Simulation summary

We ran PBEsol+DMFT on Ba2ZrCrO6 [I4/mmm, tetragonal] and found that its largest lasting moment of a d shell in the paramagnet is 1.965 μB and its largest instantaneous moment of a d shell is 2.315 μB.

We ran PBEsol+DMFT on Fe5Ge3 [C2/c, monoclinic] and found that its largest lasting moment of a d shell in the paramagnet is 1.792 μB and its largest instantaneous moment of a d shell is 2.295 μB.

When the point defect Cu_Sb (5-fold site) in stibnite Sb2S3 (1 in 16) is calculated with PBEsol+DMFT, the largest lasting moment of a d shell in the paramagnet is 0.008 μB and the largest instantaneous moment of a d shell is 0.169 μB.

When YZrCo2 [P4/mmm, tetragonal] is calculated with PBEsol+DMFT, the largest lasting moment of a d shell in the paramagnet is 0.469 μB and the largest instantaneous moment of a d shell is 1.504 μB.

When Cr substituting for Fe (site 1 of 2) in Fe3Pt4Cu [P4/mmm] (16.7% Cr) is calculated with PBEsol+DMFT, the largest lasting moment of a d shell in the paramagnet is 2.778 μB and the largest instantaneous moment of a d shell is 3.260 μB.

When the (0001) facet of V3C2 [R-3c, rhombohedral] (6.8 Å film) is calculated with PBEsol+DMFT, the largest lasting moment of a d shell in the paramagnet is 0.579 μB, the largest instantaneous moment of a d shell is 1.875 μB and the mass enhancement of the quasiparticles is 1.549.

When the (110) facet of TiFe2In [P4/mmm, tetragonal] (8.5 Å film) is calculated with PBEsol+DMFT, the largest lasting moment of a d shell in the paramagnet is 1.263 μB, the largest instantaneous moment of a d shell is 2.095 μB and the mass enhancement of the quasiparticles is 2.340.

We ran PBEsol+DMFT on the (100) facet of Cs2RhF4Cl2 [I4/mmm, tetragonal] (6.9 Å film) and found that its largest lasting moment of a d shell in the paramagnet is 0.834 μB and its largest instantaneous moment of a d shell is 1.364 μB.

We ran PBEsol+DMFT on the (0001) facet of Mn [P63/mmc, hexagonal] (5.9 Å film) and found that its largest lasting moment of a d shell in the paramagnet is 1.190 μB, its largest instantaneous moment of a d shell is 2.444 μB and its mass enhancement of the quasiparticles is 2.331.

We ran PBEsol+DMFT on MnW3Fe2B4 [Amm2, orthorhombic] and found that its largest lasting moment of a d shell in the paramagnet is 1.403 μB, its largest instantaneous moment of a d shell is 2.331 μB and its mass enhancement of the quasiparticles is 2.982.

When the point defect Cu_Hf in HfSiO4 [I41/amd, tetragonal] (1 in 8) is calculated with PBEsol+DMFT, the largest lasting moment of a d shell in the paramagnet is 0.709 μB and the largest instantaneous moment of a d shell is 0.900 μB.

We ran PBEsol+DMFT on FePt2Ni [C2/m, monoclinic] and found that its largest lasting moment of a d shell in the paramagnet is 2.819 μB and its largest instantaneous moment of a d shell is 2.982 μB.

We ran PBEsol+DMFT on Ti2O3 [Pbcn] (remark: doubtful: the cells may differ in a second way, such as a distortion that only some of them made, so their differences needn't come from the stated change) and found that its largest lasting moment of a d shell in the paramagnet is 0.245 μB and its mass enhancement of the quasiparticles is 1.456.

When antiperovskite Ni3InN is calculated with PBEsol+DMFT, the largest lasting moment of a d shell in the paramagnet is 0.026 μB and the largest instantaneous moment of a d shell is 1.016 μB.

We ran PBEsol+DMFT on the neutral point defect Li_i in Mn2CrGeS6 [R3, rhombohedral] (30-atom cell) and found that its largest lasting moment of a d shell in the paramagnet is 4.087 μB and its largest instantaneous moment of a d shell is 4.186 μB.

We ran PBEsol+DMFT on the (110) surface of NbMnFeAl [F-43m] (4.2 Å film) and found that its largest lasting moment of a d shell in the paramagnet is 2.244 μB and its largest instantaneous moment of a d shell is 2.790 μB.

We ran PBEsol+DMFT on Fe2Pt2PdMn2Ni [C2/m, monoclinic] and found that its largest lasting moment of a d shell in the paramagnet is 3.575 μB and its largest instantaneous moment of a d shell is 3.734 μB.

When C15 TaV2 [Fd-3m, cubic] is calculated with PBEsol+DMFT, the largest lasting moment of a d shell in the paramagnet is 0.237 μB and the largest instantaneous moment of a d shell is 1.869 μB.

We ran PBEsol+DMFT on Mn substituting for Co in SrVCoP2 [I-4m2] (1 in 5) and found that its largest lasting moment of a d shell in the paramagnet is 2.669 μB and its largest instantaneous moment of a d shell is 3.035 μB.

We ran PBEsol+DMFT on NiS6F2 [C2/m] (remark: not the ground state) and found that its largest lasting moment of a d shell in the paramagnet is 1.908 μB and its largest instantaneous moment of a d shell is 1.939 μB.

When CrCoGe [Cmcm, orthorhombic] is calculated with PBEsol+DMFT, the largest lasting moment of a d shell in the paramagnet is 2.932 μB and the largest instantaneous moment of a d shell is 3.311 μB.

When Re substituting for Mn in Hf2MnB2 [P4/mbm] (1 in 6) is calculated with PBEsol+DMFT, the largest lasting moment of a d shell in the paramagnet is 0.344 μB and the largest instantaneous moment of a d shell is 1.888 μB.

When RuIr3 [P63/mmc, hexagonal] is calculated with PBEsol+DMFT, the largest lasting moment of a d shell in the paramagnet is 0.117 μB and the largest instantaneous moment of a d shell is 1.575 μB.

When Cu3NiTeSe3 [R3m, rhombohedral] is calculated with PBEsol+DMFT, the largest lasting moment of a d shell in the paramagnet is 0.177 μB, the largest instantaneous moment of a d shell is 1.097 μB and the mass enhancement of the quasiparticles is 1.198.

We ran PBEsol+DMFT on a (110) film of FeSi2 (about 8 Å thick) and found that its largest lasting moment of a d shell in the paramagnet is 0.340 μB, its largest instantaneous moment of a d shell is 1.727 μB and its mass enhancement of the quasiparticles is 1.336.

When SrCaMnO4 [I4mm, tetragonal] is calculated with PBEsol+DMFT, the largest lasting moment of a d shell in the paramagnet is 2.910 μB and the largest instantaneous moment of a d shell is 3.119 μB.

We ran PBEsol+DMFT on the point defect Co_Fe in FeGa5 [I4/mcm, tetragonal] (1 in 8) and found that its largest lasting moment of a d shell in the paramagnet is 0.712 μB and its largest instantaneous moment of a d shell is 1.817 μB.

When CrFe2Ni5 [I4/mmm, tetragonal] is calculated with PBEsol+DMFT, the largest lasting moment of a d shell in the paramagnet is 2.040 μB and the largest instantaneous moment of a d shell is 2.590 μB.

We ran PBEsol+DMFT on the neutral point defect Co_Al in Sc2Co3Al [R-3m, rhombohedral] (24-atom cell) and found that its largest lasting moment of a d shell in the paramagnet is 0.313 μB and its largest instantaneous moment of a d shell is 1.489 μB.

When the point defect Nb_Pt in Pt (6.25% Nb) is calculated with PBEsol+DMFT, the largest lasting moment of a d shell in the paramagnet is 0.000 μB and the largest instantaneous moment of a d shell is 1.694 μB.

When the (0001) facet of CrRh2 [P63/mmc, hexagonal] (6.4 Å film) is calculated with PBEsol+DMFT, the largest lasting moment of a d shell in the paramagnet is 0.297 μB, the largest instantaneous moment of a d shell is 2.037 μB and the mass enhancement of the quasiparticles is 1.273.

When cubic PdSe2 is calculated with PBEsol+DMFT, the largest lasting moment of a d shell in the paramagnet is 0.092 μB and the largest instantaneous moment of a d shell is 0.893 μB.